Calculated properties

[HSE06 (relaxed in HSE06)] H at an interstitial site in a-SnO2 (remark: a learned potential made the glass; the activation energy is too high, to judge by measurements on In-Ga-Zn oxides): σ_Em,LR over samples, from the deepest site, q = +1 = 0.19 eV
[ωB97M-V/SMD//B3LYP-D4] Si-H bond scission in Si(OSiH3)(SiH3)2-H by OH⁻ with N(CH3)4⁺ in aqueous solution (model of silicon's native oxide), 1 M pre-complexed etchant, +3 explicit H2O, associative route (remark: this method missed its lab check; no saddle was found, so a constrained structure stands in for it): electronic energy of the second transition state (Si–H bond breaking) with respect to the isolated reactants = -30.3 kJ mol⁻¹
[r²SCAN+rVV10] Nb2O5 (amorphous), reaction Nb-O + H2S → Nb-SH + H-O of one molecule with one Nb-O bond, single 3.39 Å bond picked for low TS energy, attacked Nb 5-fold coordinated by O, leaving O 2-fold coordinated by Nb with its other bonds at 113° and 134° to this one (remark: a learned potential made the glass): computed gamma-point energy gap of the simulation cell before exposure to the molecule = 3.23 eV, computed supercell band gap at Γ with the unreacted molecule nearby = 2.85 eV
[RPBE//rev-vdW-DF2] AlH2I* → AlHI* + H* step on Al-terminated D0₂₃-ZrAl3(110): E_TS − E_IS, with the adsorbed reactant as initial state = 0.35 eV, transition-state level on the energy profile, with the gas-phase reactant as zero = -1.42 eV
[HSE06 ΔSCF on r²SCAN+rVV10 geometries] hydroxyl-covered wurtzite-type ZnO(0001) bearing 5.6 bridge-bonded OH groups per square nanometer, surface Zn atom (bonded to 3 O, and to O of the adsorbate; 1.3 Å below the adsorbate-free surface's top heavy atom) beside adsorbed atomic O, areal coverage of 0.92 per square nanometer (remark: the slab has an unscreened polarization field; the slab's own field lowers the top's lines by roughly 0.2 eV against the substrate's; its calibration, in a metal, may not carry over; a bond of the surface opens): Zn 2p3/2 binding energy (referenced to the vacuum level of the adsorbate-free surface, calibrated to one measured line) = 1024.56 eV
[r²SCAN] interstitial O atom in the vicinity of the a-HfO2/a-In3GaZn2O8 interface, in amorphous In3GaZn2O8, 4.3 Å from interface 2, coordinated by 2 In and 2 Zn in charge state +2 and by 3 In and 1 Zn in charge state -2 (remark: one site in one model; shallow levels aren't counted; includes a wider rearrangement of the stack; the defect moves or rebonds away from this site; its depth differs with its charge): stable charge state q at E_F = E_V (amorphous In3GaZn2O8) = 2 e, equilibrium charge state at E_F = E_C in a-In3GaZn2O8 = -2 e
[HSE] o-hafnium(IV) oxide (Pca2_1), Ta–La complex (Ta_Hf–La_Hf), charge -3, spin 1/2, about C1 symmetry, nucleus: O with 1 Ta at 2.00 Å, 1 Hf at 2.04 Å and 1 La at 2.45 Å, 2.0 Å from the atom with the most spin (remark: the electron may be partly the host's own): a_iso(¹⁷O) = -1.24 MHz, ¹⁷O anisotropic HFCC A_aniso (A∥ = A_iso + 2A_aniso) = -6.75 MHz, ¹⁷O C_Q = 2.06 MHz, electric field gradient asymmetry parameter = 0.37, spin density integrated over the atom's Voronoi cell = 0.060 electrons, integrated p spin density inside the atomic PAW sphere = 0.022 electrons
[r²SCAN] an Al vacancy near the interface of pseudomorphic Al0.5Ga0.5N on GaN(0001), 1.0 Å into the Al0.5Ga0.5N from interface 2, the N face, (000-1), of GaN against Al0.5Ga0.5N, at a site bonded to 4 N (remark: one site in one model; one charge is only metastable; a broken-symmetry spin state; the same calculation in HSE06 missed its lab check): Fermi level position above the GaN VBM where the stable charge state changes between +1 and 0 = -0.05 eV
[HSE] cubic Y2O3 (Ia-3), Cu on Y's site, charge 0, spin 1, on the Y site with 6 O at a mean 2.28 Å, about S6 symmetry, nucleus: Y with 6 O at 2.25 to 2.32 Å, 3.44 Å from the atom with the most spin, mean of 6 alike (remark: hardly checked against measurements for such a metal; the isotropic part lacks core polarization): ⁸⁹Y Fermi contact coupling a_iso = 1.11 MHz, ⁸⁹Y dipolar hyperfine coupling constant T (A∥ = A_iso + 2T) = -0.13 MHz
[HSE06 on r²SCAN geometries] amorphous In-Ga-Zn oxide (In:Ga:Zn = 5:1:3), O atom (bonded to 2 In and 2 Zn; 2.55 Å from the defect) (the lower in coupling of 2 such) at an O vacancy with one H 3.0 Å away (charge -1; as H on metal; the missing O was bonded to 1 Ga and 2 Zn; the metals nearest to the vacant site are Ga at 1.6 Å, Zn at 1.7 Å, Zn at 2.0 Å, Zn at 3.0 Å and Zn at 3.2 Å) (remark: such values missed their lab check; a learned potential made the glass; it may ionize in a larger cell; metals trap two of the electrons, and in HSE06 such forms are almost never as stable as charge +1): NQCC C_Q for ¹⁷O = 1.50 MHz
[r²SCAN] amorphous indium zinc oxide with an atomic In:Zn ratio of 2:1, O atom (bonded to 3 In; 3.88 Å from the defect) at an O vacancy holding two H (charge +2; as one H on metal and a hydroxyl; the missing O was bonded to 2 In and 2 Zn; nearest metals Zn at 2.2 Å, In at 2.2 Å, Zn at 2.3 Å, In at 2.6 Å and In at 2.9 Å) (remark: not checked against measurements; a learned potential made the glass; includes a lasting rearrangement of the glass; without the cell's charged background, about 0.2 eV higher per unit of positive charge; with the core hole its sign may differ): initial-state O 1s binding energy relative to the average for oxygen in the defect-free film = 0.04 eV, initial-state O 1s core-level shift (CLS) from the same atom's binding energy in the pristine structure = 0.17 eV
[GGA-PBEsol] zinc blende gallium monophosphide, vacancy–Hf complex (V_Ga–Hf_Ga), in the lowest-energy configuration along its migration path (remark: a rival form or path lies close; not checked against measurements): relaxation volume in charge state -2 with the Fermi level at the valence band maximum = -10.8 Å³, defect relaxation volume in charge state -2 at E_F = E_CBM = -4.0 Å³
[rev-vdW-DF2 with HSE06 band edges] BiSbTe3 (P2/m), substitutional S impurity at the Te site (S_Te), ordered-alloy host, defect on the 2n position with 1 Sb and 2 Bi neighbours (mean distance 3.04 Å), pure elements as chemical-potential references, Δμ = 0 (remark: an unsure finite-size correction; not checked against measurements): formation energy (E_F = E_g/2) = -0.08 eV, energetically most favorable charge state, Fermi level halfway between VBM and CBM = 0.00 e
[HSE] interstitial O near the interface of orthorhombic Hf0.5Zr0.5O2(100) on amorphous Al2O3, 0.6 Å into the orthorhombic Hf0.5Zr0.5O2 from interface 1, bonded to 1 Hf + 1 O + 1 Zr at charge 0, bonded to 2 Al + 1 Hf + 1 Zr at charge -2, Fermi level at the VBM of orthorhombic Hf0.5Zr0.5O2, against O2 molecules (remark: one site in one model; the defect moves or rebonds away from this site; not checked against measurements): defect formation energy in charge state -1 = 4.16 eV
[ωB97X-D3(BJ)] gas-phase ligand exchange Ti(N(CH3)2)2Cl2 + BH3 → TiH(N(CH3)2)2Cl + BH2Cl: R_Ti–Cl (reacting bond in reactant 1) = 2.23 angstrom, BO_Mayer(Ti–Cl) of the reacting bond in reactant 1 = 1.03, first reactant's Hirshfeld charge on titanium = 0.45 e, R_B–H (reacting bond in reactant 2) = 1.20 angstrom, Mayer bond order (MBO) of the reactive B–H bond in the second reactant = 0.98, q(B) (Hirshfeld, second reactant) = 0.18 e
[HSE] In_Si near the a-SiO2/a-InGaZnO4 interface (model 2), 3.0 Å deep in the a-SiO2 layer measured from interface 1, bonded to 4 O (remark: one site in one model; involves a charge at which the stack's own anions bond to each other; this method missed its lab check): +1/-1 trap level above the valence band edge of amorphous InGaZnO4 = 0.93 eV, depth of the (+1/-1) defect level below the conduction band edge of amorphous InGaZnO4 = 1.70 eV, +1/-1 trap level above the valence band edge of amorphous SiO2 = 2.24 eV, depth of the (+1/-1) defect level below the conduction band edge of amorphous SiO2 = 5.24 eV
[ωB97X-D3(BJ)] the transition state of the gas-phase abstraction Si(CH3)4 + Cl → Si(CH2)(CH3)3 + HCl, doublet path: breaking C–H bond length = 1.39 angstrom, C-H Mayer bond order (breaking bond) = 0.41, Cl···H separation in the nascent bond = 1.47 angstrom, Mayer bond order of the developing chlorine–hydrogen bond = 0.60
[r²SCAN with a full core hole] amorphous oxide with a metal composition of In:Ga:Zn = 1:4:1, O atom (neighbours Ga at 1.81 Å (which has 4 O), Zn at 1.98 Å (4 O), In at 2.08 Å (5 O)), sample 4, generated by quenching, no defect introduced, smeared by 1 eV, energy axis anchored to the peak position measured for ZnO (remark: such values missed their lab check; a learned potential made the glass): E_onset (O K-edge, σ = 0.25 Mb) = 531.95 eV, centroid energy of the O K-edge absorption spectrum between 528 and 548 eV = 538.81 eV, E_peak (O K-edge XAS, peak 1 of 3) = 533.4 eV, O K-edge absorption peak energy (2nd of 3 peaks) = 538.7 eV, hν at O K-edge XAS peak 3 of 3 = 543.9 eV
[PBEsol on r²SCAN+rVV10 geometries] a free-standing (001) film of 6 cation layers cut from tetragonal (P42/nmc) Hf0.5Zr0.5O2, indexed on a 3.6 × 3.6 × 5.2 Å cell, Hf and Zr in alternate planes, in-plane lattice relaxed, with areas as cut, bare (remark: not checked against measurements; the film left that phase as it relaxed, and what it became depends on the search): surface excess energy per unit area relative to the parent crystal, averaged over both sides = 0.768 J m⁻², energy above the bulk monoclinic (P21/c) polymorph = 311.4 meV per cation
[transition-state theory on PBEsol] a single Cu adatom at a B step (with a triangular microfacet) of Pd(111) (remark: the same calculation in r2SCAN+rVV10 missed its lab check on barriers; the program warned about an electronic state; only a scale, as the barrier is under 3 kT): terrace hopping rate per path at 250 °C = 1.7e+11 s⁻¹, terrace hopping rate per path at 400 °C = 3e+11 s⁻¹
[r²SCAN with semicore states] amorphous oxide with a metal composition of In:Ga:Zn = 2:1:2, In atom (bonded to 6 O at 2.06 to 2.41 Å), pristine structure from quench run 5 (remark: such values missed their lab check, which had only other elements; a learned potential made the glass): indium-115 quadrupolar coupling C_Q = 227 MHz
[RPBE on r²SCAN geometries] trimolybdenum silicide (Pm-3n), substitutional Ta impurity at the Si site (Ta_Si) (remark: not checked against measurements): dissolution energy of Ta with elemental bulk Ta and Si as reference states = 1.84 eV
[rev-vdW-DF2] CH3CH2I* → C2H5* + I* step on the (0001) facet of Ru precovered with 1.3 COD per nm², 1.59 nm² cell, cod: 1,5-cyclooctadiene (remark: this method missed its lab check on clean surfaces' barriers; the clean surface's cell may differ in width; further bonds break past the saddle): ΔΔE_TS (covered − clean, each vs. gas phase) = 0.17 eV
[r²SCAN] Nb at the Cu(111)/TiN(111) coincidence interface with Ti-terminated TiN, substituting for Cu 1.1 Å from the interface plane, one solute atom per 0.66 nm², matched at 4:3 surface cells, rotated by 30°, TiN strained by -2.4% and -2.4% (remark: not checked against measurements; an idealized interface, with no sites tried inside the TiN): segregation energy relative to a substitutional site in bulk Cu (negative = favorable segregation) = -0.19 eV
[rev-vdW-DF2] bilayer of α-In2Se3-type Ga2Te3 (fourfold side up) on α-In2Se3-type Ga2Te3 (fourfold side down) in AbBcA CaBbC stacking, stacking sequence read from the bottom up, capital letters denote anions (remark: not checked against measurements; rough, as the gap is nearly or fully closed; a layer's own planes slip at some shifts, so it may keep its form only by symmetry; a layer's own planes begin to slip between the stable stackings; sensitive to the choice of valence shells): energy relative to AbBcA BcAaB stacking = 24.32 meV per unit cell
[rev-vdW-DF2] reaction Rh(MeCp)(chd)* → Rh(MeCp)* + chd* on Rh(111) precovered with 7.6 O per nm², 1.57 nm² cell, chd: 1,3-cyclohexadiene (remark: this method missed its lab check on clean surfaces' barriers; the layer has a lower arrangement that the search missed; the search may have missed a lower arrangement of the layer; any barrier to entering the layer is left out; DFT didn't follow the whole path): transition-state level on the energy profile, with the gas-phase reactant as zero = -0.43 eV
[LAK on r²SCAN geometries] amorphous oxide with a metal composition of In:Ga:Zn = 2:3:1, O atom (bonded to 1 In and 2 Ga at 1.88 to 2.08 Å), pristine structure from quench run 4 (remark: such values missed their lab check; a learned potential made the glass): NQCC C_Q for ¹⁷O = 4.68 MHz
[HSE06 on r²SCAN+rVV10 geometries] tellurium-doped 2H-WSe2 (P63/mmc) at a doping concentration of 2.0×10²¹ cm⁻³ (6.25% of Se sites), bulk layered material, ordered neutral dopants, lattice constants fixed at pristine r2SCAN+rVV10 values, SOC neglected (remark: not checked against measurements): energy of the conduction valley at 0.25 of the way from K to H relative to the band edge in the undoped host = 0.259 eV, change on doping of the conduction-band valley energy at 0.25 from K to H relative to E_C = 0.093 eV, energy of the K valence-band valley below the valence-band maximum in the undoped host = 0.192 eV, doping-induced change in the depth of the K valence valley below the VBM = -0.020 eV
[LAK on r²SCAN geometries] amorphous In-Ga oxide (In:Ga = 1:2), In atom (bonded to 6 O; 3.68 Å from the defect) at an O vacancy holding one H (charge -1; as H on metal; the missing O was bonded to 3 Ga; nearest metals Ga at 1.6 Å, In at 2.2 Å, Ga at 2.3 Å, Ga at 2.9 Å and Ga at 3.4 Å) (remark: such values missed their lab check, which had only other elements; a learned potential made the glass; metals trap two of the electrons, and in HSE06 such forms are almost never as stable as charge +1; the sign means little, as η is near 1): indium-115 quadrupolar coupling C_Q = 74 MHz
[HSE] Si2N2O (Cmc21), F on O's site next to P on Si's site, in its lowest form at each charge (remark: the supercell may bias an open shell's anisotropy; not checked against measurements): lowest of the three principal elastic dipole components, charge +1, Fermi level pinned to the VBM (positive = lattice dilation) = -0.4 eV, second-largest principal value of the elastic dipole tensor P_ij at q = +1 with the Fermi level at the valence band edge (positive sign for expansion) = 2.3 eV, P_max(q = +1, E_F = E_VBM), largest eigenvalue of the elastic dipole tensor (positive = expansion) = 6.0 eV
[GGA-PBEsol] single adsorbed gold atom on (110)-oriented molybdenum strained 3% in biaxial tension (remark: not checked against measurements): lowest hopping diffusion barrier = 0.238 eV
[r²SCAN+rVV10//rev-vdW-DF2] the reaction Al(acac)(CH3)2* → Al(acac)(CH3)* + CH3* on Al/Cu-terminated θ-CuAl2(101), acac: acetylacetonate (remark: this method puts whole depositions too far uphill): reaction energy for separately adsorbed reactants and products = -0.62 eV